Nb₂MnAu₉ (space group P4/mmm) by HSE06 → electronic density of states near the Fermi level (within about 0.4 eV) 0.419 states/eV per atom, degree of spin polarisation around E_F -14.12 %, maximum site-projected spin moment 4.692 Bohr magnetons
Ba₂IrAu (space group R3m), biaxial ε_∥ = -1.2%, (0001) plane by LDA (remark: doubtful: the average over energy may be far from the value at the Fermi level itself, and can even change the other way) → electronic density of states near the Fermi level (within about 0.2 eV) 0.732 states/eV per atom
Zn₂Sn₂P₃Sb (space group C2) by PBEsol (remark: doubtful: the gap is so narrow that the bands may be inverted) → average electron effective mass 0.04 m0
ordered CaI₁.₅Br₀.₅ (space group P-3m1) by HSE06 → calculated min. direct gap 3.639 eV, directional harmonic mean hole mass ⟨1/m_h*⟩⁻¹ 0.697 m0
VCo3 (space group Pm-3m), +2% biaxial strain in the (111) plane by PET-MAD-S 1.6 (machine-learned potential) → E_strained − E_unstrained 13.50 meV/atom, avg. in-plane stress (+ = tension) 9.869 GPa
gamma-CsPbI₃ by B1WC → calculated energy band gap 3.3 eV
Ni5S5O3 (space group Cm) by HSE06 → calculated energy band gap 0.0 eV
Sb₂Ga₂Se₃Te₃ (space group P2/m), shear strain of +3.6% between the [010] and [100] directions by r2SCAN+D3(BJ) → mean NN distance 2.690 Å, minimum distance from Ga to its nearest neighbors 2.539 Å, longest Ga bond length in the first coordination shell 3.017 Å